Simulation summary

Formula & System & Method & Remark & Minimum bond length from adsorbed-species silicon to surface ruthenium [Å] & Minimum bond length from adsorbed-species hydrogen to surface ruthenium [Å] & Longest Si-H bond length in the adsorbate [Å] & Silicon–silicon bond length in the adsorbate [Å] \\
\hline
adsorbed Si2H6 on Ru(10-15) with preadsorbed O at 8.9 atoms/nm² & simulation cell of 1.35 nm² in the surface plane & rev-vdW-DF2 & it may split as it lands; the search may have missed a lower arrangement of the layer & 2.58 & 1.70 & 1.72 & 2.33 \\